With r²SCAN+rVV10, we obtain for the band of the O-H stretch of weakly hydrogen-bonded OH bonded to Si (the higher in wavenumber of 2 such; 2 modes per cell) at the reacting site before the step O-H* + Hf(MeCp)2Me(OMe) → O-Hf(MeCp)2(OMe)* + CH4 on α-cristobalite SiO2(101) with 4.9 single silanols per nm² (1.6 nm² cell) an avg. bond length (stretching bonds) of 0.964 Å, a Cartesian interatomic force constant along the bond of 48.9 eV/Å² and a hydrogen-bonded H···O separation of 2.55 Å.